DFT results

* Ag$_{2}$MgGeSe$_{4}$ [#82]: r2SCAN total magnetic moment per atom 0.00 μB per atom
* stannite-type Cu$_{2}$HgGeTe$_{4}$: HSE06 total magnetic moment per atom 0.00 μB per atom
* K2Au3 [Immm]: r2SCAN total magnetic moment per atom 0.00 μB per atom
* Fe$_{3}$Co$_{5}$ [#65]: r2SCAN total magnetic moment per atom 2.28 μB per atom
* Hf$_{3}$Zn$_{3}$O [#227]: r2SCAN total magnetic moment per atom 0.00 μB per atom
* LaIr$_{2}$Ga$_{3}$ [#191]: r2SCAN total magnetic moment per atom 0.00 μB per atom
* SrZn$_{11}$ [#141]: r2SCAN total magnetic moment per atom 0.00 μB per atom
* K$_{3}$MnV$_{2}$O$_{8}$ [#12]: r2SCAN+U total magnetic moment per atom 0.00 μB per atom
* In(TeO$_{3}$)F [#11]: r2SCAN total magnetic moment per atom 0.00 μB per atom
* HfNbSb [#139]: r2SCAN total magnetic moment per atom 0.00 μB per atom
* MnFe$_{2}$Co$_{3}$ [#123]: r2SCAN total magnetic moment per atom 2.33 μB per atom
* NbCuGe [#129]: r2SCAN total magnetic moment per atom 0.00 μB per atom
* Ag$_{2}$TeS [#36]: r2SCAN total magnetic moment per atom 0.00 μB per atom
* PdCrW$_{2}$O$_{8}$ [#65]: r2SCAN total magnetic moment per atom 0.17 μB per atom
* Hf2GaGe [P21/m]: r2SCAN total magnetic moment per atom 0.00 μB per atom
* Ti$_{4}$Zn$_{3}$Al [#47]: r2SCAN+rVV10 total magnetic moment per atom 0.00 μB per atom